DFT results

crystal; case; method; remark; harmonic vibrational frequency [cm^-1]
amorphous SiO₂ with 4.1 OH/nm²; "band of the symmetric Si-Cl stretch of Cl bonded to Si (the higher in wavenumber of 2 such; one mode per cell) at the reacting site after the step O-H* + Si2Cl6 → O-Si(SiCl3)Cl2* + HCl (SiCl3 = trichlorosilyl), in-plane cell area of 1.5 nm²"; rev-vdW-DF2; "such values missed their lab check in r2SCAN+rVV10; one small patch, and a learned potential made the glass; the product may have lower forms; less sure, as it couples to atoms that were held"; 458